YFeNi$_2$ (R-3m) by r²SCAN → 4d orbital population per Y atom (occupied states) 2.3, centroid of the occupied Y 4d PDOS (E$_F$ = 0) -2.62 eV, 3d orbital population per Fe atom (occupied states) 6.6, centroid of the occupied Fe 3d PDOS (E$_F$ = 0) -3.25 eV, 3d orbital population per Ni atom (occupied states) 8.8, centroid of the occupied Ni 3d PDOS (E$_F$ = 0) -2.30 eV
RbCuScSe$_3$ (Cmcm) by r2SCAN+rVV10 → 4p orbital population per Rb atom (occupied states) 6.0, centroid of the occupied Rb 4p PDOS (E$_F$ = 0) -10.57 eV, 3d orbital population per Cu atom (occupied states) 9.6, centroid of the occupied Cu 3d PDOS (E$_F$ = 0) -2.28 eV, 3d orbital population per Sc atom (occupied states) 1.7, 4p orbital population per Se atom (occupied states) 4.8
MgTa4Pt5 (P4/mmm) by r²SCAN → 5d orbital population per Ta atom (occupied states) 4.0, centroid of the occupied Ta 5d PDOS (E$_F$ = 0) -2.86 eV, 5d orbital population per Pt atom (occupied states) 8.9, centroid of the occupied Pt 5d PDOS (E$_F$ = 0) -4.33 eV
La$_3$GeN (P4/mbm) by r2SCAN+rVV10 → 5d orbital population per La atom (occupied states) 1.9, centroid of the occupied La 5d PDOS (E$_F$ = 0) -2.00 eV, 4f orbital population per La atom (occupied states) 0.2, centroid of the occupied La 4f PDOS (E$_F$ = 0) -2.05 eV, 4s orbital population per Ge atom (occupied states) 1.4, centroid of the occupied Ge 4s PDOS (E$_F$ = 0) -7.96 eV
SrNiPdAs$_2$ (P4/nmm) by r²SCAN → 4p orbital population per As atom (occupied states) 3.9, centroid of the occupied As 4p PDOS (E$_F$ = 0) -3.74 eV
Sr2CuFeO3S (P4/nmm) by r²SCAN → 3p orbital population per S atom (occupied states) 5.2, sulfur 3p band centre (filled states only, valence band top at zero) -3.84 eV
La$_6$YAl (P4/mmm) by r²SCAN → 5d orbital population per La atom (occupied states) 2.3, centroid of the occupied La 5d PDOS (E$_F$ = 0) -0.96 eV, 4f orbital population per La atom (occupied states) 0.1, centroid of the occupied La 4f PDOS (E$_F$ = 0) -0.63 eV, 4d orbital population per Y atom (occupied states) 1.8, centroid of the occupied Y 4d PDOS (E$_F$ = 0) -0.77 eV
Fe14CoGe (Cmmm) by r²SCAN → 4p orbital population per Ge atom (occupied states) 3.4, centroid of the occupied Ge 4p PDOS (E$_F$ = 0) -4.68 eV
Cu$_2$CoSiO$_5$ (C2/m) by r2SCAN+U → 3d orbital population per Cu atom (occupied states) 9.2, copper 3d band centre (filled states only, valence band top at zero) -2.41 eV, 3d orbital population per Co atom (occupied states) 7.2, cobalt 3d band centre (filled states only, valence band top at zero) -3.23 eV, 3p orbital population per Si atom (occupied states) 0.9, silicon 3p band centre (filled states only, valence band top at zero) -5.79 eV
Fr$_3$AlH$_6$ (Fm-3m) by r²SCAN → 3p orbital population per Al atom (occupied states) 2.2, aluminum 3p band centre (filled states only, valence band top at zero) -2.21 eV, 1s orbital population per H atom (occupied states) 1.4, hydrogen 1s band centre (filled states only, valence band top at zero) -1.69 eV
Ca$_2$NiAl$_4$Ge$_2$ (I4/mmm) by r²SCAN → 4p orbital population per Ge atom (occupied states) 3.6, centroid of the occupied Ge 4p PDOS (E$_F$ = 0) -2.97 eV
Pd7In2Ga2 (P-1) by r²SCAN → 4d orbital population per Pd atom (occupied states) 9.3, centroid of the occupied Pd 4d PDOS (E$_F$ = 0) -3.04 eV, 5s orbital population per In atom (occupied states) 1.1, centroid of the occupied In 5s PDOS (E$_F$ = 0) -6.10 eV, 5p orbital population per In atom (occupied states) 1.9, centroid of the occupied In 5p PDOS (E$_F$ = 0) -3.48 eV
ZrV(PO4)3 (R3c) by r²SCAN → 2p orbital population per O atom (occupied states) 4.9, oxygen 2p band centre (filled states only, valence band top at zero) -2.90 eV
IrPd$_2$Pt$_9$ (P4/mmm) by r²SCAN → 5d orbital population per Ir atom (occupied states) 7.9, centroid of the occupied Ir 5d PDOS (E$_F$ = 0) -3.30 eV, 4d orbital population per Pd atom (occupied states) 9.2, centroid of the occupied Pd 4d PDOS (E$_F$ = 0) -2.86 eV, 5d orbital population per Pt atom (occupied states) 8.9, centroid of the occupied Pt 5d PDOS (E$_F$ = 0) -3.46 eV
(C$_6$H$_{10}$N$_2$)Br$_2$ (P-1) by r2SCAN+rVV10 → 2p orbital population per C atom (occupied states) 2.8, carbon 2p band centre (filled states only, valence band top at zero) -4.80 eV, 1s orbital population per H atom (occupied states) 0.6, hydrogen 1s band centre (filled states only, valence band top at zero) -6.72 eV, 2p orbital population per N atom (occupied states) 3.9, nitrogen 2p band centre (filled states only, valence band top at zero) -7.97 eV
La2NiPt6B (R-3m) by r²SCAN → 5d orbital population per Pt atom (occupied states) 8.9, centroid of the occupied Pt 5d PDOS (E$_F$ = 0) -3.45 eV, 2p orbital population per B atom (occupied states) 2.7, centroid of the occupied B 2p PDOS (E$_F$ = 0) -5.33 eV
C18H30N8NiO10 (P-1) by r2SCAN+rVV10 → 3d orbital population per Ni atom (occupied states) 8.2, nickel 3d band centre (filled states only, valence band top at zero) -1.25 eV, 2p orbital population per C atom (occupied states) 2.5, carbon 2p band centre (filled states only, valence band top at zero) -5.44 eV, 2p orbital population per O atom (occupied states) 4.9, oxygen 2p band centre (filled states only, valence band top at zero) -3.97 eV
Ni$_3$IrGe$_4$ (Pm) by r²SCAN → 4p orbital population per Ge atom (occupied states) 2.8, centroid of the occupied Ge 4p PDOS (E$_F$ = 0) -4.15 eV
Ba$_2$Pd$_6$Bi (C2/m) by r²SCAN → 5p orbital population per Ba atom (occupied states) 6.0, centroid of the occupied Ba 5p PDOS (E$_F$ = 0) -13.25 eV, 4d orbital population per Pd atom (occupied states) 9.5, centroid of the occupied Pd 4d PDOS (E$_F$ = 0) -2.50 eV, 6s orbital population per Bi atom (occupied states) 1.7, centroid of the occupied Bi 6s PDOS (E$_F$ = 0) -11.37 eV
Cs$_2$NiWS$_4$ (Fddd) by r2SCAN+rVV10 → 5p orbital population per Cs atom (occupied states) 6.0, cesium 5p band centre (filled states only, valence band top at zero) -8.93 eV, 3d orbital population per Ni atom (occupied states) 8.8, nickel 3d band centre (filled states only, valence band top at zero) -1.31 eV, 5d orbital population per W atom (occupied states) 4.8, 3p orbital population per S atom (occupied states) 4.7
TlCaAcCl$_6$ (P-31c) by r2SCAN+rVV10 → 6s orbital population per Tl atom (occupied states) 2.0, thallium 6s band centre (filled states only, valence band top at zero) -2.70 eV, 6p orbital population per Tl atom (occupied states) 0.7, 6d orbital population per Ac atom (occupied states) 1.5, 5f orbital population per Ac atom (occupied states) 0.4, actinium 5f band centre (filled states only, valence band top at zero) -1.64 eV
Mg$_6$PdCu$_2$ (Immm) by r²SCAN → 4d orbital population per Pd atom (occupied states) 9.7, centroid of the occupied Pd 4d PDOS (E$_F$ = 0) -3.10 eV, 3d orbital population per Cu atom (occupied states) 9.9, centroid of the occupied Cu 3d PDOS (E$_F$ = 0) -3.34 eV
Na(NH$_3$)$_2$NH$_2$ (C222$_1$) by r2SCAN+rVV10 → 2p orbital population per N atom (occupied states) 4.4, nitrogen 2p band centre (filled states only, valence band top at zero) -4.33 eV, 1s orbital population per H atom (occupied states) 0.5, hydrogen 1s band centre (filled states only, valence band top at zero) -6.71 eV
RbTl$_2$VF$_6$ (P2$_1$/c) by r2SCAN+U → 4p orbital population per Rb atom (occupied states) 5.9, rubidium 4p band centre (filled states only, valence band top at zero) -10.22 eV, 6s orbital population per Tl atom (occupied states) 1.9, thallium 6s band centre (filled states only, valence band top at zero) -4.03 eV, 6p orbital population per Tl atom (occupied states) 0.4, thallium 6p band centre (filled states only, valence band top at zero) -4.66 eV
Ca3Mg3In2Ga (P-62m) by r²SCAN → 4p orbital population per Ga atom (occupied states) 3.8, centroid of the occupied Ga 4p PDOS (E$_F$ = 0) -1.63 eV
Ca2LaRuO6 (Pc, #7) by r²SCAN → 5d orbital population per La atom (occupied states) 1.2, lanthanum 5d band centre (filled states only, valence band top at zero) -2.92 eV, 4f orbital population per La atom (occupied states) 0.2, lanthanum 4f band centre (filled states only, valence band top at zero) -1.99 eV, 4d orbital population per Ru atom (occupied states) 5.5, ruthenium 4d band centre (filled states only, valence band top at zero) -4.05 eV
ZrNiIn2 (Cmcm) by r²SCAN → 5p orbital population per In atom (occupied states) 2.4, centroid of the occupied In 5p PDOS (E$_F$ = 0) -3.48 eV
Ca$_2$N (R-3m) by r2SCAN+rVV10 → 2p orbital population per N atom (occupied states) 4.9, centroid of the occupied N 2p PDOS (E$_F$ = 0) -2.08 eV
La$_4$Ni$_3$O$_{10}$ (I4/mmm) by r2SCAN+U → 5d orbital population per La atom (occupied states) 1.1, centroid of the occupied La 5d PDOS (E$_F$ = 0) -3.61 eV, 4f orbital population per La atom (occupied states) 0.2, centroid of the occupied La 4f PDOS (E$_F$ = 0) -2.70 eV, 3d orbital population per Ni atom (occupied states) 8.1, centroid of the occupied Ni 3d PDOS (E$_F$ = 0) -3.92 eV
Y$_2$Ru$_4$Ge$_3$P (P4mm) by r²SCAN → 4d orbital population per Y atom (occupied states) 1.9, centroid of the occupied Y 4d PDOS (E$_F$ = 0) -2.74 eV, 4d orbital population per Ru atom (occupied states) 7.5, centroid of the occupied Ru 4d PDOS (E$_F$ = 0) -2.49 eV, 4s orbital population per Ge atom (occupied states) 1.3, centroid of the occupied Ge 4s PDOS (E$_F$ = 0) -9.44 eV
LaZn2Ge2 (I4/mmm) by r²SCAN → 4s orbital population per Ge atom (occupied states) 1.5, centroid of the occupied Ge 4s PDOS (E$_F$ = 0) -8.89 eV, 4p orbital population per Ge atom (occupied states) 3.4, centroid of the occupied Ge 4p PDOS (E$_F$ = 0) -3.24 eV
Sc$_4$Ge$_2$C (I4/mmm) by r²SCAN → 2p orbital population per C atom (occupied states) 3.5, centroid of the occupied C 2p PDOS (E$_F$ = 0) -2.96 eV